Within PET-MAD-S 1.6 (machine-learned potential), Tl₂CdGeTe₄ [I4̄2m] (+2% axial strain along [001] at fixed cross-section) is found to have a lowest optical phonon at the zone centre (negative if imaginary) of 19.49 cm⁻¹.
Within PET-OMAD-S (machine-learned potential), NiCu₂Zn [P4/mmm] is found to have a lowest optical phonon at the zone centre (negative if imaginary) of 167.2 cm⁻¹.
Within SevenNet-0 (machine-learned potential), Sc4AlN5 [Immm] is found to have a lowest optical phonon at the zone centre (negative if imaginary) of -133.7 cm⁻¹.
Within GFN1-xTB (tight binding), NbW₃S₄Se₄ [P3m1] is found to have a lowest optical phonon at the zone centre (negative if imaginary) of 12.78 cm⁻¹.
Within PET-OMAD-S (machine-learned potential), tin(IV) nitride [I4̄3d] is found to have a lowest optical phonon at the zone centre (negative if imaginary) of 78.21 cm⁻¹.
Ge2SSe [P4/mmm] was studied in rev-vdW-DF2, where its lowest optical phonon at the zone centre (negative if imaginary) equals -126.3 cm⁻¹.
Within PET-MAD-S 1.6 (machine-learned potential), ZrMo₂NbN₄ [Cmmm] is found to have a lowest optical phonon at the zone centre (negative if imaginary) of -345.5 cm⁻¹.
TlSbO₂ [P4mm] (biaxial ε_∥ = -0.75%, (001) plane) was studied in PBE+D3(BJ), where its lowest optical phonon at the zone centre (negative if imaginary) equals 79.52 cm⁻¹, its mean electronic relative permittivity equals 7.338 and its long-wavelength refractive index (mean over directions) equals 2.709.
MgCdZn₂O₄ [Pm] was studied in SevenNet-l3i5 (machine-learned potential), where its lowest optical phonon at the zone centre (negative if imaginary) equals 72.67 cm⁻¹.
Within MACE-MPA-0 (machine-learned potential), sodium lanthanum titanate [P4/mmm] is found to have a lowest optical phonon at the zone centre (negative if imaginary) of -40.15 cm⁻¹.
Within MACE-MPA-0+D3(BJ) (machine-learned potential), ordered GaSe₀.₅S₀.₅ [R3m] is found to have a lowest optical phonon at the zone centre (negative if imaginary) of 66.02 cm⁻¹.
Hg₄GaVO₈ [F222] was studied in PET-OMAD-S+D3(BJ) (machine-learned potential), where its lowest optical phonon at the zone centre (negative if imaginary) equals 40.67 cm⁻¹.
Within MACE-MPA-0 (machine-learned potential), RuIrNiSi6 [P3m1] is found to have a lowest optical phonon at the zone centre (negative if imaginary) of 48.14 cm⁻¹.
hcp ruthenium metal ([0001], [11̄00] shear strain component = +1.12%) was studied in EAM (force field), where its lowest optical phonon at the zone centre (negative if imaginary) equals 159.0 cm⁻¹.
Within PET-OMAD-S (machine-learned potential), Ca₂Mg₄SbBi₃ [P3m1] is found to have a lowest optical phonon at the zone centre (negative if imaginary) of 41.36 cm⁻¹.
PbCdSeTe [R3m] (+0.8% uniaxial strain parallel to [0001]) was studied in DFT (r2SCAN), where its lowest optical phonon at the zone centre (negative if imaginary) equals 42.27 cm⁻¹.
Within DFT (PBEsol), LiZnF₃ [Pnma] is found to have a lowest optical phonon at the zone centre (negative if imaginary) of -55.69 cm⁻¹, a mean electronic relative permittivity of 2.422 and a long-wavelength refractive index (mean over directions) of 1.556.
Within PET-OMat-S (machine-learned potential), Fe₅Ni [C2/m] is found to have a lowest optical phonon at the zone centre (negative if imaginary) of 146.4 cm⁻¹.
arsenic(III) selenide [C2/m] was studied in PBE+D3(BJ), where its lowest optical phonon at the zone centre (negative if imaginary) equals 53.97 cm⁻¹.
Ge3Si [P-4m2] (-1% uniaxial strain along [001]) was studied in DFT (PBE), where its lowest optical phonon at the zone centre (negative if imaginary) equals 80.15 cm⁻¹.
SrHfC₄ [C2/m] was studied in DFT (PBE), where its lowest optical phonon at the zone centre (negative if imaginary) equals 83.13 cm⁻¹.
2H delafossite copper indium oxide was studied in PET-OMAD-S (machine-learned potential), where its lowest optical phonon at the zone centre (negative if imaginary) equals 29.55 cm⁻¹.
Within DFT (PBE), TaNbW2 [F-43m] is found to have a lowest optical phonon at the zone centre (negative if imaginary) of 158.2 cm⁻¹.
Within DFT (PBE), hafnon (hafnium orthosilicate) (+2.4% uniaxial strain parallel to [100]) is found to have a lowest optical phonon at the zone centre (negative if imaginary) of 146.8 cm⁻¹.
CoNiSi₄ [P4/mmm] (under 1.5 GPa pressure) was studied in DFT (LDA), where its lowest optical phonon at the zone centre (negative if imaginary) equals 189.3 cm⁻¹.
ordered In₀.₇₅Ga₀.₂₅P [P4̄m2] (biaxial ε_∥ = +1.6%, (001) plane) was studied in DFT (PBE), where its lowest optical phonon at the zone centre (negative if imaginary) equals 61.34 cm⁻¹.
Within PET-OMAD-S (machine-learned potential), ordered InAs₀.₅Sb₀.₅ [P4̄m2] (lattice fixed to that of In₂PSb) is found to have a lowest optical phonon at the zone centre (negative if imaginary) of 37.32 cm⁻¹.
GeSi2C2Sn [P3m1] was studied in SevenNet-l3i5 (machine-learned potential), where its lowest optical phonon at the zone centre (negative if imaginary) equals 62.09 cm⁻¹.
Within GFN1-xTB (tight binding), ordered Si₀.₅Ge₀.₅ [I4̄m2] (biaxial ε_∥ = -0.8%, (001) plane) is found to have a lowest optical phonon at the zone centre (negative if imaginary) of 71.69 cm⁻¹.
ZrMoN₂ [P3̄m1] was studied in DFT (PBE), where its lowest optical phonon at the zone centre (negative if imaginary) equals 169.7 cm⁻¹.
Within DFT (PBEsol), Ba₂HgTeO₆ [Fm3̄m] is found to have a lowest optical phonon at the zone centre (negative if imaginary) of -126.1 cm⁻¹.
zinc-blende cadmium(II) sulfide [F4̄3m] (+1.5% axial strain along [111] at fixed cross-section) was studied in PET-OMat-S (machine-learned potential), where its lowest optical phonon at the zone centre (negative if imaginary) equals 209.1 cm⁻¹.